1. rhombohedral K4PbF6 in R-3c, #167, neutral vacancy on the K sublattice (8-fold site), 44-atom simulation cell, with respect to the elemental phases: MACE-MPA-0 (machine-learned potential) formation energy E_f 2.8 eV
2. ZrTiSe3Te in P3m1, Hf substituting for Ti, 1 in 4: r²SCAN+D3(BJ) energy of substitution -0.5 eV